| Compound | Space group | Theory | Phonon-limited temperature coefficient of resistivity α (300 K) [% per K] |
|---|---|---|---|
| Hf₂TiC₃ | P3̄m1 | Ziman's formula (on r2SCAN's electron-phonon coupling, with PBEsol's spin-orbit correction) | 0.511 |
| La₅SiTe₄ | I4/m | Ziman's formula (on r2SCAN's electron-phonon coupling, with PBEsol's spin-orbit correction) | 0.349 |